| compound | space group | case | method | remark | energy relative to the R3 ordering with 50% unlike pairs [meV per atom] |
|---|---|---|---|---|---|
| In3AlO6 | R32 | R3 order with 38% unlike pairs | DFT (PBE) | - | 2.502 |
| SnSb2O6 | R3 | R3 order with 45% unlike pairs | PBEsol0 | doubtful: it includes the strain energy of another functional's geometry | -11.35 |